First-principles data

Task: estimate the r²SCAN result for Mo(W) in HfWSi (Pnma) (25% Mo substitution).
Answer: near-Fermi-level density of states (DOS, window half-width ≈ 0.4 eV) 0.384 states/eV per atom